{"compound": "silver iron vanadium oxide (Ag3FeV2O8)", "space_group": "C2/c", "method": "r2SCAN+U", "u_rms(Ag) along a at 298 K [Å]": 0.195, "RMS atomic displacement (Ag, b axis, 298 K) [Å]": 0.130, "rms displacement of Ag along c at 298 K [Å]": 0.146, "u_rms(Fe) along a at 298 K [Å]": 0.082, "RMS atomic displacement (Fe, b axis, 298 K) [Å]": 0.086, "rms displacement of Fe along c at 298 K [Å]": 0.100}
{"compound": "lithium ytterbium oxide (LiYbO2)", "space_group": "I41/amd", "method": "r2SCAN", "V/N [A^3/atom]": 12}
{"compound": "barium bismuth aluminum oxide (BaBiAlO4)", "space_group": "P21/m", "method": "r2SCAN", "static dielectric constant κ": 12}
{"compound": "NdNiC2", "space_group": "Amm2", "method": "r2SCAN", "ħω_p [eV]": 3.2, "Fermi velocity vF (rms) [×10⁶ m/s]": 0.36, "logarithmic moment ωln of the Eliashberg function [meV]": 29, "λ-weighted rms phonon frequency √⟨ω²⟩ [meV]": 46, "λ⟨(ħω)²⟩ [meV²]": 1300, "phonon energy at which the cumulative electron-phonon coupling λ(ω) reaches half its total [meV]": 37}
{"compound": "magnesium manganese oxide (Mg7Mn5O12)", "space_group": "P3m1", "method": "r2SCAN+U and HSE06", "optical permittivity ε_opt": 3.62, "lattice contribution to the static dielectric constant": 10.3, "n": 1.90, "optical anisotropy Δn": 0.024, "sub-gap reflectivity R": 0.097, "clamped-ion polarisability [Å³ per formula unit]": 26.7}
{"compound": "scandium aluminum oxide (Sc3AlO)", "space_group": "Pm-3m", "method": "r2SCAN", "(1/ρ)(dρ/dT) at 300 K [% per K]": 0.40, "resistivity ρ at T = 77 K [micro-ohm cm]": 3.1, "300 K resistivity of a 8 nm line along the most conductive of the three axes [micro-ohm cm]": 50, "current-weighted electron mean free path at 300 K [nm]": 4.6, "Drude relaxation time at 300 K [fs]": 11, "κe (Wiedemann–Franz, 300 K) [W/(m·K)]": 23}
{"compound": "ZrOTe", "space_group": "P4/nmm", "method": "r2SCAN+rVV10", "one-dimensional rms displacement of Zr atoms at 0 K [Å]": 0.035, "one-dimensional rms displacement of O atoms at 0 K [Å]": 0.052, "one-dimensional rms displacement of Te atoms at 0 K [Å]": 0.037}
{"compound": "lithium strontium nitride (Li4SrN2)", "space_group": "I41/amd", "system": "holes", "method": "HSE06+SOC", "(PF/τ)_max (300 K) [×10¹⁰ W/(m K² s)]": 8.1, "(PF/τ)_max (600 K) [×10¹⁰ W/(m K² s)]": 15, "(PF/τ)_max (900 K) [×10¹⁰ W/(m K² s)]": 17}